Simulation summary

When In2Ga2SeTe3 [Fmm2] (+3% biaxial strain in the (100) plane) is calculated with r²SCAN, the longest center-to-vertex distance in the In coordination polyhedron is 2.841 Å and the out-of-plane strain ε_⊥ for the (100) orientation is -0.958 %. We ran PBEsol on LaSnAlTiO6 [F-43m] and found that its calculated minimum direct energy gap is 2.089 eV.